{"formula": "MgBaN2H2", "sg": "I4/mcm", "xc": "hybrid DFT (HSE06)", "formation enthalpy [eV per atom]": -0.58}
{"formula": "Ru2TeSe3", "sg": "R-3", "xc": "DFT (r2SCAN)", "crystallographic density Dx [g/cm³]": 8.25, "atomization energy per atom [eV per atom]": 4.16}
{"formula": "(H3O)Br·H2O", "sg": "P-1", "measured": "HBr(H2O)2 (solid, P21/c): density 2.11 g/cm³ (258 K)", "xc": "r²SCAN+rVV10", "crystallographic density Dx [g/cm³]": 2.29}
{"formula": "Mn2O3", "sg": "Pca21", "case": "transition: Néel", "measured": "Mn2O3 (γ, I41/amd): Curie-Weiss temperature -150 K (approximate)", "xc": "r²SCAN+U fit to orders", "Curie–Weiss temperature ΘCW from exchange parameters fitted to magnetic orderings [K]": 172}
{"formula": "RhNa2H2", "sg": "I4/mmm", "xc": "rev-vdW-DF2", "formation enthalpy [eV per atom]": -0.07}
{"formula": "Mn2CaCl6", "sg": "C2/m", "case": "double counting: following, kelvin: 600", "xc": "PBEsol+DMFT at 600 K", "average long-lived magnetic moment of the Mn atoms from DMFT [μB]": 4.9}
{"formula": "FeSi2O5(OH)", "sg": "C2", "xc": "r²SCAN+U", "remark": "the magnetic order is undecided", "net spin moment [μB per atom]": 0.50}
{"formula": "Th2EuAs2", "sg": "Pnma", "xc": "DFT (r2SCAN)", "formation enthalpy [eV per atom]": -1.13}